DFT results

Sc4Pd2CuZn (space group R-3m) by r2SCAN -> ħω_p 4.59 eV, RMS Fermi velocity 4.85 ×10⁵ m/s, ρ_0λ product 12.1 ×10⁻¹⁶ Ω m², lowest plasma frequency ω_p 4.55 eV, maximum plasma frequency 4.61 eV, ρ × λ (best axis) 12.0 ×10⁻¹⁶ Ω m²
CeYbS3 (space group Cmcm) by r2SCAN -> ħω_p 0.55 eV, RMS Fermi velocity 0.37 ×10⁵ m/s, ρ_0λ product 71.1 ×10⁻¹⁶ Ω m², lowest plasma frequency ω_p 0.26 eV, maximum plasma frequency 0.83 eV, ρ × λ (best axis) 33.4 ×10⁻¹⁶ Ω m²
Zr4ZnGa (space group I422) by r2SCAN -> ħω_p 2.97 eV, RMS Fermi velocity 3.17 ×10⁵ m/s, ρ_0λ product 19.5 ×10⁻¹⁶ Ω m², lowest plasma frequency ω_p 2.29 eV, maximum plasma frequency 4.00 eV, ρ × λ (best axis) 11.3 ×10⁻¹⁶ Ω m²
CaNi3PdB (space group P6/mmm) by r2SCAN -> ħω_p 3.59 eV, RMS Fermi velocity 4.11 ×10⁵ m/s, ρ_0λ product 17.1 ×10⁻¹⁶ Ω m², lowest plasma frequency ω_p 3.40 eV, maximum plasma frequency 3.94 eV, ρ × λ (best axis) 15.5 ×10⁻¹⁶ Ω m²
Ti2Pt4Cu3 (space group C2/m) by r2SCAN -> ħω_p 3.52 eV, RMS Fermi velocity 3.77 ×10⁵ m/s, ρ_0λ product 15.8 ×10⁻¹⁶ Ω m², lowest plasma frequency ω_p 2.81 eV, maximum plasma frequency 3.98 eV, ρ × λ (best axis) 13.0 ×10⁻¹⁶ Ω m²
LaIrAl (space group Pnma) by r2SCAN -> ħω_p 2.94 eV, RMS Fermi velocity 3.44 ×10⁵ m/s, ρ_0λ product 21.3 ×10⁻¹⁶ Ω m², lowest plasma frequency ω_p 2.67 eV, maximum plasma frequency 3.30 eV, ρ × λ (best axis) 18.0 ×10⁻¹⁶ Ω m²
TiAs2Te6 (space group C2/m) by r²SCAN+rVV10 -> ħω_p 3.52 eV, RMS Fermi velocity 5.58 ×10⁵ m/s, ρ_0λ product 24.0 ×10⁻¹⁶ Ω m², lowest plasma frequency ω_p 2.24 eV, maximum plasma frequency 4.72 eV, ρ × λ (best axis) 14.2 ×10⁻¹⁶ Ω m²
Cu3Zn4Ga (space group Pmma) by r2SCAN -> ħω_p 7.32 eV, RMS Fermi velocity 11.1 ×10⁵ m/s, ρ_0λ product 10.7 ×10⁻¹⁶ Ω m², lowest plasma frequency ω_p 6.69 eV, maximum plasma frequency 8.14 eV, ρ × λ (best axis) 9.31 ×10⁻¹⁶ Ω m²
Fe5Al3 (space group Cmmm) by r2SCAN -> ħω_p 5.13 eV, RMS Fermi velocity 4.33 ×10⁵ m/s, ρ_0λ product 10.9 ×10⁻¹⁶ Ω m², lowest plasma frequency ω_p 4.80 eV, maximum plasma frequency 5.63 eV, ρ × λ (best axis) 10.1 ×10⁻¹⁶ Ω m²
Pu2BrF4 (space group R-3m) by r²SCAN+U -> ħω_p 0.38 eV, RMS Fermi velocity 0.32 ×10⁵ m/s, ρ_0λ product 128 ×10⁻¹⁶ Ω m², lowest plasma frequency ω_p 0.16 eV, maximum plasma frequency 0.61 eV, ρ × λ (best axis) 52.8 ×10⁻¹⁶ Ω m²
Pt5AlSi (space group P4/mmm) by r2SCAN -> ħω_p 4.45 eV, RMS Fermi velocity 5.19 ×10⁵ m/s, ρ_0λ product 14.2 ×10⁻¹⁶ Ω m², lowest plasma frequency ω_p 4.17 eV, maximum plasma frequency 4.58 eV, ρ × λ (best axis) 13.7 ×10⁻¹⁶ Ω m²
zirconium tin carbide MAX phase (space group P63/mmc) by r2SCAN -> ħω_p 4.81 eV, RMS Fermi velocity 6.47 ×10⁵ m/s, ρ_0λ product 15.0 ×10⁻¹⁶ Ω m², lowest plasma frequency ω_p 3.33 eV, maximum plasma frequency 5.40 eV, ρ × λ (best axis) 12.4 ×10⁻¹⁶ Ω m²
Ta5Ru3 (space group Cmmm) by r2SCAN -> ħω_p 3.83 eV, RMS Fermi velocity 4.26 ×10⁵ m/s, ρ_0λ product 15.8 ×10⁻¹⁶ Ω m², lowest plasma frequency ω_p 3.17 eV, maximum plasma frequency 4.18 eV, ρ × λ (best axis) 13.4 ×10⁻¹⁶ Ω m²
FeNi3Pd (space group P-1) by r2SCAN -> ħω_p 5.57 eV, RMS Fermi velocity 4.59 ×10⁵ m/s, ρ_0λ product 10.6 ×10⁻¹⁶ Ω m², lowest plasma frequency ω_p 5.37 eV, maximum plasma frequency 5.78 eV, ρ × λ (best axis) 9.07 ×10⁻¹⁶ Ω m²
Y2PdGa (space group Amm2) by r2SCAN -> ħω_p 2.94 eV, RMS Fermi velocity 3.42 ×10⁵ m/s, ρ_0λ product 21.5 ×10⁻¹⁶ Ω m², lowest plasma frequency ω_p 2.07 eV, maximum plasma frequency 4.05 eV, ρ × λ (best axis) 13.0 ×10⁻¹⁶ Ω m²
Ba2CeMg2Bi4 (space group C2/m) by r²SCAN+rVV10 -> ħω_p 2.13 eV, RMS Fermi velocity 6.64 ×10⁵ m/s, ρ_0λ product 76.8 ×10⁻¹⁶ Ω m², lowest plasma frequency ω_p 0.21 eV, maximum plasma frequency 3.67 eV, ρ × λ (best axis) 26.0 ×10⁻¹⁶ Ω m²
Ni2FeS4 (space group Fd-3m) by r2SCAN -> ħω_p 2.22 eV, RMS Fermi velocity 2.62 ×10⁵ m/s, ρ_0λ product 27.0 ×10⁻¹⁶ Ω m², spin polarization P of the electric current -56 %
Ti2TaNb (space group P4/mmm) by r2SCAN -> ħω_p 5.28 eV, RMS Fermi velocity 4.07 ×10⁵ m/s, ρ_0λ product 7.42 ×10⁻¹⁶ Ω m², lowest plasma frequency ω_p 5.26 eV, maximum plasma frequency 5.29 eV, ρ × λ (best axis) 7.39 ×10⁻¹⁶ Ω m²
BaZn2 (space group Imma) by r2SCAN -> ħω_p 3.52 eV, RMS Fermi velocity 4.80 ×10⁵ m/s, ρ_0λ product 22.0 ×10⁻¹⁶ Ω m², lowest plasma frequency ω_p 3.27 eV, maximum plasma frequency 3.90 eV, ρ × λ (best axis) 18.3 ×10⁻¹⁶ Ω m²
YTiCo (space group P4/nmm) by r2SCAN -> ħω_p 3.53 eV, RMS Fermi velocity 2.58 ×10⁵ m/s, ρ_0λ product 10.7 ×10⁻¹⁶ Ω m², lowest plasma frequency ω_p 3.29 eV, maximum plasma frequency 3.64 eV, ρ × λ (best axis) 10.2 ×10⁻¹⁶ Ω m²
Mg3RhPd (space group Cmcm) by r2SCAN -> ħω_p 4.99 eV, RMS Fermi velocity 7.99 ×10⁵ m/s, ρ_0λ product 17.2 ×10⁻¹⁶ Ω m², lowest plasma frequency ω_p 4.78 eV, maximum plasma frequency 5.27 eV, ρ × λ (best axis) 16.9 ×10⁻¹⁶ Ω m²
Mg5Ga4Al (space group P4/mmm) by r2SCAN -> ħω_p 8.99 eV, RMS Fermi velocity 13.0 ×10⁵ m/s, ρ_0λ product 8.34 ×10⁻¹⁶ Ω m², lowest plasma frequency ω_p 7.91 eV, maximum plasma frequency 9.49 eV, ρ × λ (best axis) 7.67 ×10⁻¹⁶ Ω m²
LaRh2B2 (space group Fddd) by r2SCAN -> ħω_p 3.51 eV, RMS Fermi velocity 4.32 ×10⁵ m/s, ρ_0λ product 18.7 ×10⁻¹⁶ Ω m², lowest plasma frequency ω_p 3.00 eV, maximum plasma frequency 4.30 eV, ρ × λ (best axis) 13.7 ×10⁻¹⁶ Ω m²
BaSrCu4Si2 (space group P-6m2) by r2SCAN -> ħω_p 4.41 eV, RMS Fermi velocity 6.11 ×10⁵ m/s, ρ_0λ product 17.6 ×10⁻¹⁶ Ω m², lowest plasma frequency ω_p 2.63 eV, maximum plasma frequency 5.08 eV, ρ × λ (best axis) 14.3 ×10⁻¹⁶ Ω m²